First-principles data

SiMe3Cl adsorbed on GaN(10-10), with one OH on each top Ga and one H on each top N, adsorbed as the whole molecule, 1.01 per square nanometre by r²SCAN+rVV10 (remark: at best metastable, as a reacted form is lower in r2SCAN+rVV10) → shortest nonbonded distance from Cl of the adsorbed species to H of the substrate surface 2.62 Å, largest-magnitude change in Si-Cl bond length on adsorption (signed) 0.026 Å